[r²SCAN] H_i close to the Si(001)–HfSiO4 boundary, 0.2 Å into the amorphous HfSiO4 from interface 1, the upper (001) face of Si against HfSiO4, bonded to 1 Hf + 1 Si at charge +1, bonded to 1 Si at charge -1 (remark: one site in one model; a metastable level in HSE06; its rebonding leaves an atom further out short of a bond; the same calculation in HSE06 missed its lab check): transition level above valence band of Si (0/-1) = 0.21 eV
[r²SCAN] oxygen vacancy in amorphous mixed In–Ti oxide, metal ratio In:Ti = 5:1, mean of the values at the individual sites (remark: a learned potential made the glass; not checked against measurements; the RPA puts such levels lower in energy; single trapped electrons weren't searched, and may be lower in hybrids; leaves out sites that trap nothing, so probably too deep for the whole film; some of its traps are shallow in r2SCAN, and may ionise in a larger cell): transition level below conduction band (+2/0) = -0.57 eV, transition level below conduction band (+2/0, after any downhill hop at each charge) = -0.67 eV, transition level below conduction band (+2/0, with both charges kept at one site) = -0.12 eV
[HISS] interstitial C atom close to the interface between Al2O3 and 4H-SiC(0001), 0.6 Å inside the a-Al2O3 layer from interface 2, the (000-1) C face of 4H-SiC, (1 C, 1 O) bonding in the +2 charge state, (1 Al, 1 C, 1 O) in the -4 charge state (remark: one site in one model; a metastable level in HSE06; includes a wider rearrangement of the stack; not converged with the cell's size; the same calculation in HSE06 missed its lab check): transition level above valence band of 4H-SiC (-1/-2) = 1.65 eV, transition level above valence band of 4H-SiC (-2/-3) = 2.34 eV, transition level above valence band of 4H-SiC (-3/-4) = 1.90 eV
[r²SCAN] O at an interstitial site in amorphous In-Zn oxide (In:Zn = 2:1 at. ratio), site in which it sits as a peroxide ion with charge 0, the two O atoms having In neighbours at 2.21, 2.27, 2.27 Å and at 2.09, 2.36, 2.64 Å respectively (remark: a learned potential made the glass; not checked against measurements, and a related check on crystals missed; a single hole may be bound too weakly; one site in one model; includes a lasting rearrangement of the glass): transition level below conduction band (0/-1) = 0.77 eV, transition level below conduction band (-1/-2) = 0.56 eV, transition level above valence band (0/-1) = 0.17 eV, transition level above valence band (-1/-2) = 0.39 eV
[LAK on r²SCAN geometries] a-Ga-Zn-O (cation ratio Ga:Zn = 1:1), O atom (bonded to 2 Ga and 1 Zn; 3.20 Å from the defect) at an O vacancy (charge 0; the missing O was bonded to 2 Ga and 1 Zn; nearest metals Ga at 1.5 Å, Ga at 1.7 Å, Zn at 2.5 Å, Ga at 3.5 Å and Ga at 3.8 Å) (remark: such values missed their lab check; a learned potential made the glass): quadrupole coupling C_Q of ¹⁷O = 3.70 MHz
[ωB97X-D3(BJ)] product complex of the gas-phase ligand exchange Cu(P(CH3)3)(acac) + SiH2Cl2 → Cu(P(CH3)3)Cl + SiH2ClOC(CH3)(CHC(CH3)(O)), singlet; acac: acetylacetonate: Cu-O distance (bond that the reaction breaks) = 2.87 Å, Cu-O Mayer bond order (bond that the reaction breaks) = 0.00, Si-Cl distance (bond that the reaction breaks) = 4.38 Å, Si-Cl Mayer bond order (bond that the reaction breaks) = 0.00, Cu-Cl distance (bond that the reaction forms) = 2.13 Å, Cu-Cl Mayer bond order (bond that the reaction forms) = 0.85
[r²SCAN] wurtzite GaN with Mg on 4.17% of the cation sites and Sn on 4.17% of the cation sites, stress-free, one quasi-random Ga44Mg2Sn2N48 cell, uniform polarization reversal through the layered hexagonal structure (remark: the same calculation in r2SCAN+rVV10 missed its lab check; real films switch at far lower fields): intrinsic coercive field from the path's steepest slope (forward) = 37.5 MV/cm, intrinsic coercive field from the path's steepest slope (backward) = 37.0 MV/cm
[GGA-PBEsol] wurtzite AlN with Mg on 8.33% of the cation sites and Si on 8.33% of the cation sites, (0001) film at -2% biaxial strain, one quasi-random Al40Mg4Si4N48 cell, lowest unconstrained path found for polarization reversal in 48 formula units (remark: not checked against measurements): switching barrier = 88.3 meV per formula unit
[rev-vdW-DF2] net deposition reaction Mo(PF3)6 (g) + 2⁄3 Si3H8 (g) -> MoSi2 (s) + 6 PF3 (g) + 8⁄3 H2 (g) (remark: this method missed its lab check, putting depositions too far uphill): reaction free energy with each gas at 1 bar (200 °C) = -4.24 eV, reaction free energy with each gas at 1 bar (300 °C) = -5.24 eV, reaction free energy with each gas at 1 bar (400 °C) = -6.24 eV
[r²SCAN+rVV10] hydroxylated wz-ZnO(0001) with 5.6 bridging OH per nm², reaction O-SnBr3* + H2O → O-SnBr2(OH)* + HBr (co-reactant's ligand exchange; following O-H* + SnBr4 → O-SnBr3* + HBr; the grafted Sn is bonded to one O and one OH of the surface), periodic surface cell, 1.08 nm² (remark: this method missed its lab check on barriers; a lower path may exist; other bonds change too; the barrier may be largely the molecule's release from another site; the polar slab has an unscreened field; the products lie above the transition state; the reference surface relaxed to a lower form; the saddle covers only part of the step; the saddle may be that of another motion): activation barrier (from the adsorbed state) = 1.15 eV, transition-state energy (relative to the separated reactants) = -0.25 eV, overall barrier (largest rise from any state to a later one, desorption included) = 2.03 eV
[transition-state theory on PBEsol] a single Ag adatom at a close-packed step of V(110) (remark: the same calculation in r2SCAN+rVV10 missed its lab check on barriers; the prefactor is assumed, and may be tenfold off): rate per path of descending the step by exchange (25 °C) = 48 s⁻¹, rate per path of descending the step by exchange (100 °C) = 5900 s⁻¹, rate per path of descending the step by exchange (250 °C) = 1.4e+06 s⁻¹, rate per path of descending the step by exchange (400 °C) = 3e+07 s⁻¹
[LC-ωPBE-D3(BJ)/SMD//B3LYP-D4] Si(OH)F2–OSiH3 + H3O⁺(aq) (Si–O acid hydrolysis, SiO2 cluster model), associative attack at 1 molar etchant, with 2 more water molecules included explicitly (remark: this method missed its lab check; probably too high, as the hydronium must stay beside the bond): Gibbs energy of the reactant complex relative to the separated reactants (25 °C) = 29.2 kJ/mol, Gibbs energy of the first transition state relative to the separated reactants (Si-O forms, 25 °C) = 60.9 kJ/mol, Gibbs energy of the first intermediate relative to the separated reactants (adduct, 25 °C) = 52.8 kJ/mol, Gibbs energy of the second transition state relative to the separated reactants (H transfer, 25 °C) = 75.2 kJ/mol, Gibbs energy of the second intermediate relative to the separated reactants (adduct, 25 °C) = 69.4 kJ/mol, Gibbs energy of the third transition state relative to the separated reactants (H transfer, 25 °C) = 72.9 kJ/mol
[PBEsol on HSE06 geometries] HfO2/Si(001), Si dangling bond (backed by three Si) with N in place of the Si (charge 0; 1.0 Å into the Si from the interface; nearest its centre are N at 0.0 Å, Si at 1.8 Å and Si at 1.8 Å) in a stack (remark: atoms' shifts narrowly missed their lab check; one small model of the interface): initial-state Si 2p binding-energy shift caused by the defect (mean over 2 atoms 3.4 Å from the defect's centre) = 0.01 eV, initial-state Si 2p binding-energy shift caused by the defect (one atom 3.7 Å from the defect's centre) = -0.07 eV, initial-state Si 2p binding-energy shift caused by the defect (mean over 3 atoms 3.8 Å from the defect's centre) = 0.12 eV, initial-state Si 2p binding-energy shift caused by the defect (one atom 3.9 Å from the defect's centre) = 0.11 eV, initial-state O 1s binding-energy shift caused by the defect (one atom 3.9 Å from the defect's centre) = -0.01 eV, initial-state O 1s binding-energy shift caused by the defect (one atom 4.2 Å from the defect's centre) = -0.06 eV
[r²SCAN] 4H-SiC [P63mc], Al on Si's site next to Si on C's site, 4H polytype, charge +1, on the Si site with 4 C at 1.88 to 1.89 Å and the C site with 4 Si at 1.89 Å: Bader charge of C (mean over 2 atoms 4.4 Å from the defect's centre) = -2.69 e, Bader charge of Si (one atom 5.5 Å from the defect's centre) = 2.71 e
[HSE06 on r²SCAN geometries] a-InGaZnO (In:Ga:Zn = 1:1:2), Zn atom (bonded to 4 O at 1.96 to 2.07 Å), quenched, defect-free, sample ID 8 (remark: such values missed their lab check; a learned potential made the glass): quadrupole coupling C_Q of ⁶⁷Zn = 11.6 MHz
[r²SCAN molecular dynamics] GaN [P6_3mc, hexagonal], PKA on the N sublattice, wurtzite, PKA bonded to 4 Ga, 192-atom supercell at 0 K, recoil direction [0.19 0.81 -1 0.17], 14° from the direction to a bonded neighbor, impact parameter 0.5 Å with the Ga atom 1.9 Å ahead, single trajectory at a PKA energy of 20.6 eV: kinetic energy of the struck atom (at 2.67 fs) = 17.39 eV, kinetic energy of the struck atom (at 4.02 fs) = 11.86 eV, kinetic energy of the struck atom (at 5.44 fs) = 4.80 eV, kinetic energy of the struck atom (at 8.08 fs) = 4.98 eV, kinetic energy of the struck atom (at 11.95 fs) = 10.67 eV, kinetic energy of the struck atom (at 17.55 fs) = 7.36 eV
[RPBE on r²SCAN geometries] P on Ta's site in amorphous TaB2, mean over sites (remark: not checked against measurements; a learned potential made the glass; sites were chosen for an easy hop of the host's atom): barrier to hop into a neighbouring Ta vacancy = 0.55 eV
[harmonic transition-state theory on RPBE//rev-vdW-DF2] HCOO* dissociation to CO2* + H* at the (100) surface of iridium: log10 of the forward rate constant in s⁻¹ (200 °C) = 2.3, log10 of the forward rate constant in s⁻¹ (300 °C) = 4.0, log10 of the forward rate constant in s⁻¹ (400 °C) = 5.2, log10 of the backward rate constant in s⁻¹ (300 °C, per site at unit coverages) = 6.0
[DD-RSH-CAM] zircon-type ZrSiO4, Si-site Mo (Mo_Si): zero phonon line (hole capture at charge 0) = 4.34 eV, relaxation energy (hole capture at charge 0) = 1.14 eV, mean phonon energy (hole capture at charge 0) = 97 meV, lower bound on the Huang Rhys factor (hole capture at charge 0) = 11.8, classical barrier to nonradiative capture (hole capture at charge 0) = 2.24 eV, emission peak if radiative (hole capture at charge 0) = 3.20 eV
[HSE] O vacancy near the SiO2 interface on the polar faces of 4H-SiC (model 3), 1.1 Å into the amorphous SiO2 from interface 1, the Si face, (0001), of 4H-SiC against SiO2, at a site bonded to 2 Si, Fermi level at the VBM of 4H-SiC, against O2 molecules (remark: one site in one model; not checked against measurements): formation energy (charge +2) = 4.73 eV, formation energy (charge +1) = 5.52 eV, formation energy (charge 0) = 6.04 eV, formation energy (charge -1) = 9.59 eV
[r²SCAN+rVV10] a shorted capacitor of polar (Pca21) Hf0.5Zr0.5O2 (001) between Ti-ended TiN(111) electrodes, 8 cation planes thick, ordered alloy, rock-salt TiN strained to fit the film, abrupt single-domain model, polarization counted from cubic fluorite, with La in place of all the outermost cations and 1/2 O removed for each outermost cation at its top interface, polarized away from the top interface (remark: not checked against measurements; the film became distorted at an interface): out-of-plane electric field in the film (negative if it opposes the polarization) = -8.1 MV/cm
[r²SCAN on HSE06 geometries] cubic Y2O3 [Ia-3, cubic], F–vacancy defect pair (F_O–V_Y), charge -1, spin 1/2, on the Y site with 6 O at a mean 2.28 Å, about C1 symmetry, nucleus: O with 3 Y at 2.15 to 2.21 Å, 3.19 Å from the atom with the most spin (remark: this charge is never the stable one): quadrupole coupling eQVzz/h of ¹⁷O = -1.82 MHz, net spin on the atom (in its Voronoi cell) = 0.044 electrons
[r²SCAN on r²SCAN+rVV10 geometries] HfO2(-111) (monoclinic, clean surface), Cl atom (in Cl5W; bonded to W; Cl-W 2.26 Å; one of 2 alike) of reacted WCl6 (split into Cl5W (on Hf and O) and Cl (on Hf)), surface coverage 0.76 nm⁻² (remark: other products may be lower): Bader charge of Cl (ground state) = -0.40 e, range of the initial-state Cl 2p3/2 shifts over the like atoms (highest less lowest) = 0.22 eV
[optB88-vdW//rev-vdW-DF2] Al(CH3CH(CH2)CH3)3 adsorbed on Al-terminated θ-CuAl2(001) precovered with 7.1 Cl per nm², 1.83 nm² cell (remark: the same calculation in rev-vdW-DF2 missed its lab check on clean surfaces; the surface itself rearranges; it may split as it lands): adsorption energy (negative if bound) = -1.51 eV
[r²SCAN] a-Ga-Zn-O (cation ratio Ga:Zn = 2:1), Ga atom (bonded to 4 O; 3.34 Å from the defect) at interstitial H (charge -1; as a hydroxyl; nearest metals Ga at 2.5 Å, Ga at 2.7 Å, Ga at 3.1 Å, Ga at 3.3 Å and Ga at 3.3 Å) (remark: such values missed their lab check; a learned potential made the glass; metals trap two of the electrons; includes a lasting rearrangement of the glass): quadrupole coupling C_Q of ⁷¹Ga = 14.1 MHz, field-gradient asymmetry η = 0.53
[r²SCAN] a-In-Ga-O (cation ratio In:Ga = 2:1), Ga atom (bonded to 4 O; 3.94 Å from the defect) at an O vacancy (charge +2; the missing O was bonded to 4 In; nearest metals In at 1.8 Å, In at 2.3 Å, In at 2.5 Å, In at 2.8 Å and Ga at 3.5 Å) (remark: not checked against measurements; a learned potential made the glass; includes a lasting rearrangement of the glass; without the cell's charged background, about 0.2 eV higher per unit of positive charge; with the core hole its sign may differ): initial-state Ga 1s binding-energy shift (relative to its element's mean in the defect-free film) = -0.42 eV, initial-state Ga 1s binding-energy shift (relative to the same atom without the defect) = 0.08 eV
[LAK on r²SCAN geometries] amorphous In-Ga oxide (In:Ga = 1:5), O atom (neighbours Ga at 1.86 Å (which has 4 O), Ga at 1.89 Å (3 O), In at 2.13 Å (6 O); 2.42 Å from the defect) at an O vacancy holding one H (charge -1; as H on metal; the missing O was bonded to 1 In and 2 Ga; nearest metals Ga at 1.4 Å, Ga at 1.6 Å, In at 2.4 Å, Ga at 2.9 Å and Ga at 3.4 Å) (remark: such values missed their lab check; a learned potential made the glass; metals trap two of the electrons, and in HSE06 such forms are almost never as stable as charge +1): quadrupole coupling C_Q of ¹⁷O = -5.08 MHz, field-gradient asymmetry η = 0.61
[G0W0@ωB97X-D3(BJ)//ωB97X-D3(BJ)] gaseous Ru(C6H6)(chd), name: (benzene)(1,3-cyclohexadiene)ruthenium (remark: not checked against measurements): binding energy of occupied level 25 (counted from the highest, with levels of like energy grouped) = 23.1 eV, binding energy of occupied level 26 (counted from the highest, with levels of like energy grouped) = 24.0 eV, binding energy of occupied level 27 (counted from the highest, with levels of like energy grouped) = 25.4 eV, binding energy of occupied level 28 (counted from the highest, with levels of like energy grouped) = 26.8 eV
[rev-vdW-DF2//r²SCAN+rVV10] bare α-Al2O3(1-102) slab, etch step (*Cl)2(*O)2AlCl → the surface without it + AlCl3(g) (AlCl3 leaving; once the site has reacted with 3 HCl), supercell cross-section 1.22 nm² (remark: not checked against measurements; other bonds change too): reaction energy (to the separated products) = 2.71 eV
[harmonic transition-state theory on RPBE//rev-vdW-DF2] the reaction CH3CH(CH3)OH* → CH3C(CH3)OH* + H* on Mo(110) precovered with 1.8 CH2CHCHCH2 per nm², 1.12 nm² cell (remark: the layer has a lower arrangement that the search missed; any barrier to entering the layer is left out; may be too fast, as any rise to the separated fragments isn't counted): log10 of the reaction probability per collision from the gas (300 °C, if the layer doesn't block it) = -15.0
[HSE] an O vacancy near the interface of Hf0.5Zr0.5O2/SiO2 on Si(001), 1.3 Å into the amorphous SiO2 from interface 4, the lower (001) face of Si against SiO2, at a site bonded to 2 Si (remark: one site in one model): net spin moment (charge state +2) = 0.00 μB, shortest distance across the vacancy, Si-Si (charge state +2) = 4.37 Å
[rev-vdW-DF2] HCOOH(ads) → HCOO(ads) + H(ads) on Ru(0001) with 1.3 nm⁻² of preadsorbed 2,4-dimethylpentadienyl, 1.59 nm² cell, dmpd: 2,4-dimethylpentadienyl (remark: not checked against measurements): reaction energy (each species adsorbed separately) = -1.16 eV